RPBE//r2SCAN+rVV10 run on (110) surface of CuCl, reaction Cu(py)* + Cl* → Cu vacancy + CuCl(py)(g) (py = pyridine) at a top Cu atom (originally bonded to 3 Cl), in-plane supercell area: 1.60 nm2 (remark: not checked against measurements; the whole slab distorted, so it may not be the real surface) finished: desorption energy of the etch product = -0.16 eV
harmonic transition-state theory on rev-vdW-DF2 run on the reaction Ru(C6H6)(tmm)* → Ru(tmm)* + C6H6* on Ru(0001) precovered with 7.5 CO per nm², 1.59 nm² cell, tmm: trimethylenemethane (remark: this method missed its lab check on clean surfaces' barriers; any barrier to entering the layer is left out; DFT didn't follow the whole path; may be too fast, as any rise to the separated fragments isn't counted) finished: log10 of the reaction probability per collision from the gas (300 °C, if the layer doesn't block it) = 0.0
RPBE//rev-vdW-DF2 run on the reaction CH3C(C)NH2* → CH3C(C)NH* + H* on Pt(111) (remark: not checked against measurements) finished: reaction energy (each species adsorbed separately) = 0.70 eV
r2SCAN meta-GGA run on amorphous In-Ga-Zn oxide (In:Ga:Zn = 5:1:6), Zn atom (bonded to 4 O; 2.30 Å from the defect) at an O vacancy with one H 3.3 Å away (charge -1; as H on metal; the missing O was bonded to 2 In and 2 Zn; the metals nearest to the vacant site are In at 1.6 Å, Zn at 1.8 Å, Zn at 2.0 Å, Zn at 2.3 Å and Zn at 3.6 Å) (remark: not checked against measurements; a learned potential made the glass; it may ionize in a larger cell; metals trap two of the electrons, and in HSE06 such forms are almost never as stable as charge +1; without the cell's charged background, about 0.2 eV higher per unit of positive charge; with the core hole its sign may differ) finished: initial-state Zn 1s binding-energy shift (relative to its element's mean in the defect-free film) = 0.27 eV, initial-state Zn 1s binding-energy shift (relative to the same atom without the defect) = 0.04 eV
LDA + Kubo-Greenwood on PBEsol geometries run on amorphous Ru30Al45N25, melt-quenched, atoms at rest (remark: the same calculation in r2SCAN missed its lab check on glasses; the true value may be far higher, owing to localization; its elements have begun to separate, so it may depend on the cell's size; not fully relaxed; a learned potential made the glass) finished: residual resistivity = 418 μΩ cm
r2SCAN-D4/SMD//B3LYP-D4 run on Si-O bond of Si(OH)₂-O in the Si(OH)₂O(SiH₂O)₃ ring broken by aqueous H₃PO₄ plus H₃O⁺, as a cluster model of SiO₂, 1 M pre-complexed etchant, +3 explicit H2O, associative route (remark: this method missed its lab check) finished: Gibbs energy of the reactant complex relative to the separated reactants (25 °C) = 28.2 kJ/mol, Gibbs energy of the first transition state relative to the separated reactants (Si-O forms and H transfer, 25 °C) = 67.1 kJ/mol, Gibbs energy of the first intermediate relative to the separated reactants (adduct, 25 °C) = 51.7 kJ/mol, Gibbs energy of the second intermediate relative to the separated reactants (adduct, 25 °C) = 59.7 kJ/mol, Gibbs energy of the third transition state relative to the separated reactants (Si-O breaks and 2 H transfers, 25 °C) = 65.2 kJ/mol, Gibbs energy of the product complex relative to the separated reactants (25 °C) = 34.7 kJ/mol
r2SCAN meta-GGA run on amorphous In-Zn oxide (In:Zn = 1:1), Zn atom (neighbours O at 1.96, 2.01 and 2.02 Å; H at 1.61 Å; nearest metal Zn at 2.78 Å; 1.61 Å from the defect) at an O vacancy holding one H (charge 0; as H on metal; the missing O was bonded to 1 In and 2 Zn; nearest metals Zn at 1.8 Å, Zn at 1.9 Å, In at 2.7 Å, Zn at 3.2 Å and Zn at 3.7 Å) (remark: not checked against measurements; a learned potential made the glass; the isotropic part lacks core polarization; this form is never the stable one in HSE06) finished: isotropic ⁶⁷Zn hyperfine coupling = 13.1 MHz, principal ⁶⁷Zn hyperfine value (smallest in size) = 12.2 MHz, principal ⁶⁷Zn hyperfine value (middle in size) = 12.7 MHz, principal ⁶⁷Zn hyperfine value (largest in size) = 14.6 MHz
HSE06 hybrid DFT run on baddeleyite-type HfO₂, Sn on the Hf site paired with La on the Hf site (Sn_Hf–La_Hf), global-minimum configuration found for each charge state (remark: the supercell may bias an open shell's anisotropy; not checked against measurements) finished: change in formation energy at a hydrostatic volume change of -1.5% (charge 0) = 284 meV, change in formation energy at a hydrostatic volume change of +1.5% (charge 0) = -305 meV, change in formation energy at -2% biaxial strain in the (001) plane (charge 0) = 373 meV, change in formation energy at +2% biaxial strain in the (001) plane (charge 0) = -410 meV, change in formation energy at -1% strain under uniaxial stress along [100] (charge 0) = 56 meV, change in formation energy at +1% strain under uniaxial stress along [100] (charge 0) = -67 meV
harmonic transition-state theory on RPBE//rev-vdW-DF2 run on reaction Al(Me-amd)I2* → Al(Me-amd)I* + I* on Al-terminated NiAl(100), Me-amd: N,N'-dimethylacetamidinate (remark: close to its periodic image, so may depend on the cell's size; no saddle was found on the path) finished: log10 of the backward rate constant in s⁻¹ (300 °C, per site at unit coverages) = 6.7, log10 of the reaction probability per collision from the gas (300 °C) = 0.0
HSE06 on r2SCAN geometries run on Ga-Zn-O in the amorphous phase (Ga:Zn at. ratio 1:2), Zn atom (bonded to 4 O; 3.85 Å from the defect) at an O vacancy holding two H (charge 0; as two H on metals; the missing O was bonded to 2 Ga and 1 Zn; nearest metals Zn at 1.7 Å, Ga at 2.3 Å, Ga at 2.3 Å, Zn at 3.4 Å and Ga at 3.4 Å) (remark: such values missed their lab check; a learned potential made the glass) finished: quadrupole coupling C_Q of ⁶⁷Zn = 29.4 MHz
r2SCAN on HSE06 geometries run on hafnon (HfO₄Si), Mn on the Hf site (Mn_Hf), charge 0, spin 3/2, about C2v symmetry, nucleus: Si with 4 O at 1.63 to 1.64 Å, 3.68 Å from the atom with the most spin, mean of 2 alike (remark: the isotropic part lacks core polarization) finished: isotropic ²⁹Si hyperfine coupling a = -3.92 MHz, axial ²⁹Si hyperfine coupling b (A∥ = a + 2b) = -0.50 MHz
harmonic transition-state theory on r2SCAN+rVV10//rev-vdW-DF2 run on Al(C₂H₅)₃* + RuCl₄* → Al(C₂H₅)₃Cl* + RuCl₃* on RuAl(110) (Al/Ru termination) (remark: the same calculation in rev-vdW-DF2 missed its lab check on barriers; a bond is so stretched that an adsorbate may be little more than its pieces; close to its periodic image, so may depend on the cell's size; the path's real top is probably higher; only an estimate, as no saddle converged; the slab's lower magnetic state isn't used; further bonds break past the saddle) finished: log10 of the backward rate constant in s⁻¹ (300 °C, per site at unit coverages) = 6.0